{"compound": "Zr2TiPtSi4", "space_group": "Pm", "method": "r2SCAN", "N(E) within ~0.2 eV of EF [states/eV per atom]": 0.379}
{"compound": "B2 PdAl", "space_group": "Pm-3m", "system": "ε_biax = -1% in the (110) plane", "method": "rSCAN", "N(E) within ~0.2 eV of EF [states/eV per atom]": 0.301, "average Fermi velocity [10⁵ m/s]": 10.95}
{"compound": "L12 FeNi3", "space_group": "Pm-3m", "method": "WC", "N(E) within ~0.2 eV of EF [states/eV per atom]": 0.762, "spin polarization around the Fermi energy [%]": -58.13, "largest single-site spin moment (m_max) [Bohr magnetons]": 2.905, "experiment": "ordered moment 2.97 μB (Cu3Au type (L1_2), for Fe, 298 K, neutron diffraction and magnetization)"}
{"compound": "YFe2CoH6", "space_group": "Amm2", "method": "PBEsol", "N(E) within ~0.2 eV of EF [states/eV per atom]": 0.618, "spin polarization around the Fermi energy [%]": -43.38, "largest single-site spin moment (m_max) [Bohr magnetons]": 2.080}